First-principles data

ordered TlTe₀.₅S₀.₅ (space group Fmmm, orthorhombic), temperature: 300, bands: hse06, doping: 20; Boltzmann transport at a constant relaxation time (r²SCAN's bands fitted to HSE06's, with spin-orbit coupling); thermopower at 300 K for electron doping of 10²⁰ cm⁻³ within the constant scattering time approximation: -52 uV/K; conductivity effective mass at an electron concentration of 10²⁰ cm⁻³ and 300 K: 0.27 m_e; complexity factor N_v*K* at an electron doping level of 10²⁰ cm⁻³ and T = 300 K: 1.6; maximum n-type power factor at 300 K (τ = 10 fs): 3.6 μW/(cm K²); (S²σ)_max for electron doping along the highest-PF axis (CRTA, τ = 10 fs, T = 300 K): 4.1 μW/(cm K²); best-to-worst-axis S²σ ratio at 300 K, at the electron concentration that maximises the best-axis S²σ: 1.4
Ba₃GeO (space group Pm3̄m, cubic), temperature: 300, bands: hse06, doping: 20; Boltzmann transport at a constant relaxation time (r²SCAN's bands fitted to HSE06's, with spin-orbit coupling); thermopower at 300 K for electron doping of 10²⁰ cm⁻³ within the constant scattering time approximation: -51 uV/K; conductivity effective mass at an electron concentration of 10²⁰ cm⁻³ and 300 K: 0.28 m_e; complexity factor N_v*K* at an electron doping level of 10²⁰ cm⁻³ and T = 300 K: 1.6; S (p-type, 10²⁰ cm⁻³, 300 K, constant τ): 45 uV/K; hole m*_cond at p = 10²⁰ cm⁻³ and 300 K: 0.19 m_e; complexity factor (p-type, 10²⁰ carriers/cm³, 300 K): 2.2
BiPd₂ScLaSb (space group P4̄m2, tetragonal), temperature: 300, bands: hse06, doping: 20; Boltzmann transport at a constant relaxation time (r²SCAN's bands fitted to HSE06's, with spin-orbit coupling); thermopower at 300 K for electron doping of 10²⁰ cm⁻³ within the constant scattering time approximation: -185 uV/K; conductivity effective mass at an electron concentration of 10²⁰ cm⁻³ and 300 K: 0.49 m_e; complexity factor N_v*K* at an electron doping level of 10²⁰ cm⁻³ and T = 300 K: 7.1; maximum n-type power factor at 300 K (τ = 10 fs): 20.1 μW/(cm K²); (S²σ)_max for electron doping along the highest-PF axis (CRTA, τ = 10 fs, T = 300 K): 22.0 μW/(cm K²); best-to-worst-axis S²σ ratio at 300 K, at the electron concentration that maximises the best-axis S²σ: 1.2
CuBiTeSe (space group R3m, rhombohedral), temperature: 300, bands: hse06, doping: 20; Boltzmann transport at a constant relaxation time (r²SCAN's bands fitted to HSE06's, with spin-orbit coupling); thermopower at 300 K for electron doping of 10²⁰ cm⁻³ within the constant scattering time approximation: -37 uV/K; conductivity effective mass at an electron concentration of 10²⁰ cm⁻³ and 300 K: 0.25 m_e; complexity factor N_v*K* at an electron doping level of 10²⁰ cm⁻³ and T = 300 K: 1.1; maximum n-type power factor at 300 K (τ = 10 fs): 1.8 μW/(cm K²); (S²σ)_max for electron doping along the highest-PF axis (CRTA, τ = 10 fs, T = 300 K): 2.7 μW/(cm K²); best-to-worst-axis S²σ ratio at 300 K, at the electron concentration that maximises the best-axis S²σ: 22.0
Ca2LaGeN (space group P4/mbm), temperature: 300, bands: hse06, doping: 20; Boltzmann transport at a constant relaxation time (r²SCAN's bands fitted to HSE06's, with spin-orbit coupling); thermopower at 300 K for electron doping of 10²⁰ cm⁻³ within the constant scattering time approximation: -66 uV/K; conductivity effective mass at an electron concentration of 10²⁰ cm⁻³ and 300 K: 0.25 m_e; complexity factor N_v*K* at an electron doping level of 10²⁰ cm⁻³ and T = 300 K: 2.8; S (p-type, 10²⁰ cm⁻³, 300 K, constant τ): 74 uV/K; hole m*_cond at p = 10²⁰ cm⁻³ and 300 K: 0.20 m_e; complexity factor (p-type, 10²⁰ carriers/cm³, 300 K): 4.6
MoHfTeSe₃ (space group P3̄m1, trigonal), temperature: 300, bands: hse06, doping: 20; Boltzmann transport at a constant relaxation time (r²SCAN's bands fitted to HSE06's, with spin-orbit coupling); thermopower at 300 K for electron doping of 10²⁰ cm⁻³ within the constant scattering time approximation: -128 uV/K; conductivity effective mass at an electron concentration of 10²⁰ cm⁻³ and 300 K: 0.42 m_e; complexity factor N_v*K* at an electron doping level of 10²⁰ cm⁻³ and T = 300 K: 4.0; maximum n-type power factor at 300 K (τ = 10 fs): 11.6 μW/(cm K²); (S²σ)_max for electron doping along the highest-PF axis (CRTA, τ = 10 fs, T = 300 K): 17.4 μW/(cm K²); best-to-worst-axis S²σ ratio at 300 K, at the electron concentration that maximises the best-axis S²σ: 1000
MoSiSe₄ (space group P3̄m1, trigonal), temperature: 300, bands: hse06, doping: 20; Boltzmann transport at a constant relaxation time (r²SCAN's bands fitted to HSE06's, with spin-orbit coupling); thermopower at 300 K for electron doping of 10²⁰ cm⁻³ within the constant scattering time approximation: -102 uV/K; conductivity effective mass at an electron concentration of 10²⁰ cm⁻³ and 300 K: 0.38 m_e; complexity factor N_v*K* at an electron doping level of 10²⁰ cm⁻³ and T = 300 K: 3.0; maximum n-type power factor at 300 K (τ = 10 fs): 9.0 μW/(cm K²); (S²σ)_max for electron doping along the highest-PF axis (CRTA, τ = 10 fs, T = 300 K): 13.5 μW/(cm K²); best-to-worst-axis S²σ ratio at 300 K, at the electron concentration that maximises the best-axis S²σ: 1000
CuBiTe₂ (space group R3m, rhombohedral), temperature: 300, bands: hse06, doping: 20; Boltzmann transport at a constant relaxation time (r²SCAN's bands fitted to HSE06's, with spin-orbit coupling); thermopower at 300 K for electron doping of 10²⁰ cm⁻³ within the constant scattering time approximation: -41 uV/K; conductivity effective mass at an electron concentration of 10²⁰ cm⁻³ and 300 K: 0.25 m_e; complexity factor N_v*K* at an electron doping level of 10²⁰ cm⁻³ and T = 300 K: 1.3; S (p-type, 10²⁰ cm⁻³, 300 K, constant τ): 120 uV/K; hole m*_cond at p = 10²⁰ cm⁻³ and 300 K: 0.42 m_e; complexity factor (p-type, 10²⁰ carriers/cm³, 300 K): 3.5
Mg₂ScLaLi₂Sb₄ (space group P3̄m1, trigonal), temperature: 300, bands: hse06, doping: 20; Boltzmann transport at a constant relaxation time (r²SCAN's bands fitted to HSE06's, with spin-orbit coupling); thermopower at 300 K for electron doping of 10²⁰ cm⁻³ within the constant scattering time approximation: -186 uV/K; conductivity effective mass at an electron concentration of 10²⁰ cm⁻³ and 300 K: 0.52 m_e; complexity factor N_v*K* at an electron doping level of 10²⁰ cm⁻³ and T = 300 K: 7.4; maximum n-type power factor at 300 K (τ = 10 fs): 20.2 μW/(cm K²); (S²σ)_max for electron doping along the highest-PF axis (CRTA, τ = 10 fs, T = 300 K): 30.4 μW/(cm K²); best-to-worst-axis S²σ ratio at 300 K, at the electron concentration that maximises the best-axis S²σ: 591.8